Computed values

1. intermetallic Pd5Cu [P-62m]: PBEsol Drude plasma energy ħω_p averaged over directions 4.194 eV, basal-plane Drude plasma energy ħω_p 4.324 eV, Drude plasma frequency for light polarized along c 3.921 eV, ρ_0λ averaged over transport directions 7.286 10⁻¹⁶ Ω m², in-plane ρλ product 7.266 10⁻¹⁶ Ω m², ρ_0 × λ (∥ c) 7.326 10⁻¹⁶ Ω m²
2. lanthanum titanium aluminum germanide LaTiAlGe2 [I-4m2]: r²SCAN Drude plasma energy ħω_p averaged over directions 2.034 eV, basal-plane Drude plasma energy ħω_p 1.891 eV, Drude plasma frequency for light polarized along c 2.294 eV, ρ_0λ averaged over transport directions 35.94 10⁻¹⁶ Ω m², in-plane ρλ product 39.24 10⁻¹⁶ Ω m², ρ_0 × λ (∥ c) 30.76 10⁻¹⁶ Ω m²
3. intermetallic Nb3In [P4/mmm]: PBEsol Drude plasma energy ħω_p averaged over directions 4.014 eV, basal-plane Drude plasma energy ħω_p 4.322 eV, Drude plasma frequency for light polarized along c 3.315 eV, ρ_0λ averaged over transport directions 14.60 10⁻¹⁶ Ω m², in-plane ρλ product 13.03 10⁻¹⁶ Ω m², ρ_0 × λ (∥ c) 19.25 10⁻¹⁶ Ω m²
4. Cu3Au-type MgPt3: r²SCAN Drude plasma energy ħω_p averaged over directions 6.666 eV, ρ_0λ averaged over transport directions 6.535 10⁻¹⁶ Ω m²
5. intermetallic LaCd2 [Fd-3m]: PBEsol Drude plasma energy ħω_p averaged over directions 3.825 eV, ρ_0λ averaged over transport directions 17.15 10⁻¹⁶ Ω m², polycrystalline Poisson's ratio ν (Hill average) 0.305, isotropic aggregate V_P 3.428 km s⁻¹, speed of sound (shear waves, polycrystal) 1.815 km s⁻¹, elastic-constant Debye temperature T_D 206.8 K
6. In3Li [Pm-3m]: r2SCAN+D3(BJ)-ATM Drude plasma energy ħω_p averaged over directions 8.954 eV, ρ_0λ averaged over transport directions 8.859 10⁻¹⁶ Ω m²
7. intermetallic WPdNi4 [F-43m]: PBEsol Drude plasma energy ħω_p averaged over directions 2.478 eV, ρ_0λ averaged over transport directions 17.99 10⁻¹⁶ Ω m², polycrystalline Poisson's ratio ν (Hill average) 0.297, isotropic aggregate V_P 5.906 km s⁻¹, speed of sound (shear waves, polycrystal) 3.172 km s⁻¹, elastic-constant Debye temperature T_D 465.0 K
8. Al3AsN2 [I-4m2], on the lattice of Ga3N2As: PBEsol (remark: doubtful) Drude plasma energy ħω_p averaged over directions 2.119 eV, basal-plane Drude plasma energy ħω_p 2.434 eV, ρ_0 × λ (∥ c) 142.2 10⁻¹⁶ Ω m²
9. intermetallic CaSc2Au3 [P4/mmm], on the lattice of CaY2Au3: PBEsol (remark: doubtful: a control may not isolate what it is meant to, or may not be quite as described) Drude plasma energy ħω_p averaged over directions 4.353 eV, Drude plasma frequency for light polarized along c 2.880 eV, ρ_0λ averaged over transport directions 13.53 10⁻¹⁶ Ω m², ρ_0 × λ (∥ c) 22.82 10⁻¹⁶ Ω m²
10. Ta2ZnAl [I4/mmm]: PBEsol Drude plasma energy ħω_p averaged over directions 5.534 eV, basal-plane Drude plasma energy ħω_p 6.051 eV, Drude plasma frequency for light polarized along c 4.317 eV, ρ_0λ averaged over transport directions 10.63 10⁻¹⁶ Ω m², in-plane ρλ product 9.396 10⁻¹⁶ Ω m², ρ_0 × λ (∥ c) 14.41 10⁻¹⁶ Ω m²
11. Ga2SeTe [R-3m]: r²SCAN (remark: doubtful: the differences between the cells may be largely numerical noise or rounding) Drude plasma energy ħω_p averaged over directions 7.354 eV, ρ_0λ averaged over transport directions 10.17 10⁻¹⁶ Ω m²
12. titanium tungsten phosphide TiWP2 [P-3m1]: PBEsol (remark: doubtful) Drude plasma energy ħω_p averaged over directions 3.232 eV, basal-plane Drude plasma energy ħω_p 3.354 eV, Drude plasma frequency for light polarized along c 2.971 eV
13. zinc indium antimonide Zn2InSb2 [P-3m1]: PBEsol Drude plasma energy ħω_p averaged over directions 4.729 eV, basal-plane Drude plasma energy ħω_p 5.040 eV, Drude plasma frequency for light polarized along c 4.037 eV, ρ_0λ averaged over transport directions 19.23 10⁻¹⁶ Ω m², in-plane ρλ product 17.16 10⁻¹⁶ Ω m², ρ_0 × λ (∥ c) 25.34 10⁻¹⁶ Ω m²
14. intermetallic HfNi4Au [F-43m]: PBEsol Drude plasma energy ħω_p averaged over directions 3.533 eV, ρ_0λ averaged over transport directions 12.69 10⁻¹⁶ Ω m², polycrystalline Poisson's ratio ν (Hill average) 0.298, isotropic aggregate V_P 5.125 km s⁻¹, speed of sound (shear waves, polycrystal) 2.748 km s⁻¹, elastic-constant Debye temperature T_D 392.0 K
15. intermetallic TaMo2 [Fd-3m]: PBEsol Drude plasma energy ħω_p averaged over directions 4.034 eV, ρ_0λ averaged over transport directions 9.706 10⁻¹⁶ Ω m², polycrystalline Poisson's ratio ν (Hill average) 0.396, isotropic aggregate V_P 5.119 km s⁻¹, speed of sound (shear waves, polycrystal) 2.124 km s⁻¹, elastic-constant Debye temperature T_D 280.4 K
16. intermetallic Mg2PtCu [P4/mmm]: r²SCAN Drude plasma energy ħω_p averaged over directions 7.103 eV, basal-plane Drude plasma energy ħω_p 7.857 eV, Drude plasma frequency for light polarized along c 5.279 eV, ρ_0λ averaged over transport directions 10.12 10⁻¹⁶ Ω m², in-plane ρλ product 8.560 10⁻¹⁶ Ω m², ρ_0 × λ (∥ c) 15.91 10⁻¹⁶ Ω m²